compound & symmetry & case & method & remark & result \\
\hline
zinc tin nitride(10-11) surface & P3m1, trigonal & - & r²SCAN & may be polar & surface formation energy 1.35 J/m^2 \\
zinc-blende gallium arsenide & - & wavelength: 850, thickness: 600, diameter: 5, bias: 1.2, gap: G0W0, bands: hse06 & G0W0 from r²SCAN, with r²SCAN's spin-orbit correction & - & computed photodiode band gap 1.37 eV \\
cobalt dioxide & C2/m, monoclinic & - & r²SCAN+U & - & modulus of rigidity (G) 50 GPa; elastic modulus 133 GPa \\
Co$_2$InSbTa$_2$ & P-4m2, tetragonal & temperature: 300 & HSE06 & - & HSE06 BTE lattice thermal conductivity κ$_L$ in the best-conducting direction at room temperature 19.74 W m-1 K-1; average isotopically pure lattice thermal conductivity at room temperature (BTE, HSE06) 19.32 W m-1 K-1; 4ph share of the total scattering rate of heat-carrying phonons at room temperature (HSE06 phonon BTE) 3.6 %; cutoff MFP giving half of the total lattice thermal conductivity at room temperature by the BTE with the HSE06 hybrid functional 49.0 nm; κ$_{ph}$(300 K) along a from HSE06 Boltzmann transport calculations 19.74 W m-1 K-1; bb component of the lattice thermal conductivity tensor at room temperature (BTE with HSE06 force constants) 19.74 W m-1 K-1 \\